Computed values

Crystal, System, Theory, Remark, Segregation energy from a substitutional site in bulk Si (negative if bound) (most stable site) [eV]
As substituting for Si at the Σ3 (112)[1-10] symmetric tilt grain boundary in diamond-cubic Si, "charge +1, one solute atom per 1.45 nm²", DD-PBE0, not checked against measurements; no finite-size charge correction, -0.16